* Si: silicon with 1 C, 2 O and 2 H added, structure 13cb05: r²SCAN energy from the start -0.91 eV